tetragonal Cu3HgZn2GaSiTe8 (P-4), ion: Cu, by: vacancy, directions: 1 by HSE06 (on a learned potential's structures, which DFT didn't relax again where its forces were small, with any size correction from that potential's own relaxations, and in HSE06's lattice) → V_Cu hopping barrier E_mig for the easiest percolating pathway at the HSE06 level 0.71 eV